compound	space group	theory	atomic volume [Å^3/atom]
triclinic Cu4AuPO4	P-1	r2SCAN+rVV10	12.1
triclinic SrSc2SiO6	P-1	r2SCAN	13.2
hexagonal Ti2Zn3Si (titanium zinc silicide)	P63/mmc	r2SCAN	14.5
rhombohedral La3PtBi2Sb (lanthanum platinum bismuth antimonide)	R3m	r2SCAN+D4	31.9
tetragonal Mg-Fe-Cu-Al compound MgFe3Cu2Al4	P4/mmm	r2SCAN+rVV10	12.8
orthorhombic SrRu2Te5 (strontium ruthenium telluride)	Pmn21	r2SCAN	26.8
monoclinic Pt5Ge (platinum germanide)	C2/m	r2SCAN	15.3
rhombohedral Sr3Y2Sb4 (strontium yttrium antimonide)	R3c	r2SCAN	33.6
triclinic TiNbCrMnNi	P1	r2SCAN	14.4
BiPtTiO6	P21212	r2SCAN+rVV10	11.6
Sn3BN5	Pnma	r2SCAN	11.5
tetragonal La3Nb2Ge2 (lanthanum niobium germanide)	P4/nmm	r2SCAN	26.4